First-principles data

DFT-LDA run on ordered Al0.25Ga0.75Sb0.5As0.5 [Amm2, #38] (remark: doubtful: it includes the strain energy of another functional's geometry) finished: energy of mixing from Al2SbAs and Ga2SbAs in the Cmmm structure = 5.868 meV/atom